Computed values

r2SCAN + Kubo-Greenwood on PBEsol geometries gives randomly placed Cu atoms on Ni sites in NiSi (space group Pnma) (12.0 per 100 lattice sites, or 24% of the Ni sites, atoms at rest, averaged over directions) (remark: a cell changed shape, which a film might not allow) a residual resistivity of 16.7 μΩ cm and a residual resistivity per defect concentration of 1.4 μΩ cm per % of sites.

RPBE + transition-state theory with a kT/h prefactor gives a Si dangling bond back-bonded to three Si atoms near the Si2N2O/Si(001) interface (1.0 Å into the Si from interface 2, total charge 0, reaction: Si• + H2O → Si-OH + H) (remark: one path at one site in one model; the bonds that change differ from those named; the released atom ends up bonded, not free; not checked against measurements) a log10 of the zero-point-corrected reverse rate per second (at 125 °C) of 1.3 and a log10 of the zero-point-corrected reverse rate per second (at 400 °C) of 6.3.